{"formula": "monoclinic Sc2NiAs(001) surface", "sg": "#11", "xc": "r2SCAN+rVV10", "work function [eV]": 2.7}
{"formula": "rhombohedral Zn3Al2(0001) surface", "sg": "#166", "xc": "r2SCAN", "work function [eV]": 4.3}
{"formula": "orthorhombic platinum silicide(111) surface", "sg": "#62", "xc": "r2SCAN", "work function [eV]": 5.1, "expt.": "PtSi (Pnma): work function = 5.4 eV (300 K)"}
{"formula": "rhombohedral BaPb2Bi2(0001) surface", "sg": "#166", "xc": "r2SCAN+rVV10", "work function [eV]": 3.5}